Computed values

PBEsol run on intermetallic Sc3GaPb in Pm-3m finished: density = 5.468 g/cm³, mean distance to the nearest neighbour = 2.708 Å, lattice constant a = 5.001 Å, mean distance from the Ga site to its 6 nearest neighbours = 2.500 Å